DFT results

| Compound | Case | Theory | Remark | Result |
|---|---|---|---|---|
| excess P atom in non-crystalline W₄N | initially placed in the largest voids and relaxed, averaged over sites | DFT (r2SCAN) | a learned potential made the glass | P Bader charge in the transition state for the lowest-barrier migration hop -0.98 e; Bader volume of P at the transition state of the easiest hop 15.0 Å^3; atomic magnetic moment of P at the saddle of the minimum-barrier hop 0 Bohr magnetons; nearest-neighbor distance of P at the saddle point of the lowest-barrier hop 2.27 Å |
| •N≡Ga3 dangling bond with an added H, near the interface of Si₃N₄ on polar-face GaN | d = 1.0 Å into GaN, interface 2: N-polar GaN(000-1)/Si₃N₄ | hybrid DFT (HSE06) | one site in one model; a lower structure may be missing; not checked against measurements | Eb,H (positive if bound) w.r.t. interstitial H 4.9 Å into GaN at EF = EV(GaN) 1.14 eV; H trapping energy relative to the H interstitial 4.9 Å into GaN (positive = bound), EF at the gap center of GaN 2.46 eV; binding energy (positive if bound) relative to interstitial H 4.9 Å into the GaN, Fermi level at the CBM of GaN 2.46 eV |
| the product complex of the gas-phase abstraction Ti(N(CH3)2)2Cl2 + O → Ti(CH3NCH2)(N(CH3)2)Cl2 + OH | triplet | ωB97M-V//ωB97X-D3(BJ) | not checked against measurements | enthalpy relative to the separated reactants at 298 K -379.9 kJ mol⁻¹ |
| hexagonal BN | C-Si pair (CN–SiB), at the measured lattice, charge +1, spin 1/2, about Cs symmetry, nucleus: N with 3 B at 1.43 to 1.46 Å, 2.47 Å from the atom with the most spin, mean of 2 alike | hybrid DFT (HSE06) | - | ¹⁴N isotropic hyperfine coupling constant 2.76 MHz; dipolar hyperfine coupling T of ¹⁴N (A∥ = A_iso + 2T) 1.87 MHz; ¹⁴N NQCC -0.51 MHz; EFG asymmetry (Vxx − Vyy)/Vzz 0.45; spin-up minus spin-down electron count in the atom's Voronoi cell 0.033 electrons; l = 0 projected spin population in the atom's PAW sphere 0.001 electrons |
| reaction Al(N(CH3)2)3* → Al(N(CH3)2)2* + N(CH3)2* on Al/Ni-terminated NiAl(110) precovered with 12.2 Al per nm² | in-plane cell area 1.64 nm² | harmonic transition-state theory on rev-vdW-DF2 | this method missed its lab check on clean surfaces' barriers; may be too fast, as any rise to the separated fragments isn't counted | log10(kf/s⁻¹) at 200 °C 5.8; log10(kf/s⁻¹) at 300 °C 6.9; log10(kf/s⁻¹) at 400 °C 7.7; log10 γ at 300 °C, γ = reaction probability per gas-surface collision 0.0 |
| reactant complex of the gas-phase abstraction MoO2(acac)2 + OH → MoO2(CH3C(O)CHC(CH2)O)(acac) + H2O | doublet; acac: acetylacetonate | r²SCAN-D4//ωB97X-D3(BJ) | not checked against measurements | enthalpy relative to the separated reactants at 298 K -50.0 kJ mol⁻¹ |
| amorphous In-Ga-Zn oxide (In:Ga:Zn = 1:3:6) | O atom (bonded to 2 Ga and 2 Zn; 3.52 Å from the defect) at an O vacancy holding two H (charge +2; as one H on metal and a hydroxyl; the missing O was bonded to 1 Ga and 3 Zn; nearest metals Ga at 1.6 Å, Zn at 2.1 Å, Zn at 2.1 Å, Zn at 2.6 Å and In at 3.4 Å) | DFT (r2SCAN) | not checked against measurements; a learned potential made the glass; without the cell's charged background, about 0.2 eV higher per unit of positive charge; with the core hole its sign may differ | O 1s XPS binding energy shift (initial-state approximation) referenced to the mean of all O sites in the defect-free film 1.09 eV; initial-state O 1s core-level binding energy shift relative to the same atom in the defect-free structure -0.03 eV |
| reaction SiH4* → SiH3* + H* on Si-terminated tetragonal MoSi2(112) precovered with 3.6 (Cp) per nm² | in-plane cell area 1.65 nm² | r²SCAN+rVV10//rev-vdW-DF2 | the same calculation in rev-vdW-DF2 missed its lab check on clean surfaces' barriers; the barrier may be too high, as the path starts above the reactants' lowest state; the layer rearranges into a higher form than its reference, and a lower one may exist; the search may have missed a lower arrangement of the layer; the clean surface's cell may differ in width; it binds differently on the clean surface | difference in gas-referenced transition-state energy between the covered and clean surfaces (covered − clean) 0.67 eV |
| (2×2)-O/Ru(0001) (0.25 ML, hcp hollow) | surface Ru atom (bonded to H and 9 Ru; 1.2 Å below the adsorbate-free surface's top heavy atom) beside reacted ZnEt2 (split into C2H5Zn (on Ru) and C2H5 (on Ru)), adsorbed at a surface density of 0.57 × 10¹⁴ per cm² | r²SCAN ΔSCF on r²SCAN+rVV10 geometries | its lab check passed, but had no case like this; other products may be lower | Ru 3d5/2 core-level binding energy relative to EF (calibrated against one experimental peak) 279.53 eV; Ru 3d5/2 CLS relative to the substrate component -0.47 eV; Ru 3d5/2 CLS in the initial-state approximation, relative to the substrate peak -0.42 eV; screening component of the substrate-referenced ruthenium 3d5/2 binding-energy shift -0.05 eV |
| adsorbed W monomer on Rh(111) stretched biaxially by 3% | - | r²SCAN+rVV10 | this method missed its lab check on metal adatoms; the slab's magnetism may be an artefact | ΔE_ads from the free atom (negative = exothermic) -6.712 eV |
| amorphous oxide with a metal composition of In:Ga:Zn = 1:3:2 | O atom (bonded to 1 In, 2 Ga and 2 Zn; to 1 In, 1 Ga and 2 Zn without the defect; 2.32 Å from the defect) at an O vacancy (charge +2; the missing O was bonded to 2 Ga and 1 Zn; nearest metals Ga at 2.0 Å, Zn at 2.2 Å, Ga at 2.2 Å, Ga at 2.9 Å and Ga at 2.9 Å) | DFT (r2SCAN) | not checked against measurements; a learned potential made the glass; without the cell's charged background, about 0.2 eV higher per unit of positive charge; with the core hole its sign may differ | O 1s XPS binding energy shift (initial-state approximation) referenced to the mean of all O sites in the defect-free film 0.37 eV; initial-state O 1s core-level binding energy shift relative to the same atom in the defect-free structure 0.68 eV |
| pristine bixbyite In₂O₃(111) | etch step *OH + *OH → *O + H2O(g) (H2O forming from OH and a neighbouring OH; once the site has reacted with 2 HF), simulation cell of 1.78 nm² | r²SCAN+rVV10 | not checked against measurements; the initial surface may have a lower form; the product is barely a minimum | reverse barrier height measured from the adsorbed product state 0.01 eV |
| a-La₂O₃/a-SiO₂ interface with a nearby oxygen vacancy | a-La₂O₃ side of interface 1, d = 0.5 Å | hybrid DFT (HSE06) | one site in one model; this method missed its lab check | trap energy ET − EV for the +1/0 transition, with respect to the a-La₂O₃ valence band 2.14 eV |
| Si-H cleavage reaction between the HF₂⁻ anion and the native oxide layer on Si in aqueous media (cluster model: Si(OSiH₃)₂(SiH₃)-H) | 1 M etchant, 3 more waters treated explicitly, associative channel | ωB97M-V/SMD//B3LYP-D4 | this method missed its lab check | Gibbs free energy of the first transition state (Si-F bond formation and H transfer) relative to the separated reactants at 25 °C 46.5 kJ mol⁻¹; Gibbs free energy of the intermediate (adduct) relative to the separated reactants at 25 °C 31.1 kJ mol⁻¹; Gibbs free energy of TS2 (Si–H bond cleavage with H transfer) relative to the separated reactants at 25 °C 58.4 kJ mol⁻¹ |
| amorphous In-Zn oxide (In:Zn = 2:1) | O atom (neighbours Zn at 2.00 Å (which has 4 O), Zn at 2.02 Å (5 O), In at 2.11 Å (6 O), In at 2.19 Å (6 O)), defect-free, quenched sample 1, 1 eV broadening, energy scale calibrated to ZnO's measured peak | r²SCAN with a full core hole | such values missed their lab check; a learned potential made the glass | X-ray absorption onset E_onset at the O K edge (0.25 Mb criterion) 531.51 eV; center of mass of the O K-edge XAS spectrum between 528 and 548 eV 538.47 eV; O K-edge NEXAFS peak position (1st of 3) 532.8 eV; absorption peak position E_peak at the O K edge (peak 2 of 3) 536.5 eV; O K-edge absorption peak energy (3rd of 3 peaks) 540.0 eV |
| H loss from adsorbed CH₃CH(CH₃)OH to give CH₃CH(CH₂)OH* and H* on Ir(111) after preadsorption of 1.9 C5H5 per nm² | in-plane cell area 1.61 nm² | optB88-vdW//rev-vdW-DF2 | the same calculation in rev-vdW-DF2 missed its lab check on clean surfaces' barriers; the layer has a lower arrangement that the search missed | ETS − EIS, with the adsorbed reactant as initial state 0.88 eV; transition-state level on the energy profile, with the gas-phase reactant as zero 0.11 eV |